Calculated properties

According to r²SCAN, N on O's site near the interface of amorphous SiO2 on amorphous InGaZnO4 (model 2) (3.5 Å into the amorphous InGaZnO4 from interface 1) (remark: one site in one model; one charge is only metastable; the glass itself may hold the carrier; includes a wider rearrangement of the stack; an unsure charge correction; the same calculation in HSE06 missed its lab check) has a transition level above valence band of amorphous InGaZnO4 (+5/+4) of 1.64 eV and a transition level above valence band of amorphous InGaZnO4 (+4/+3) of 2.03 eV.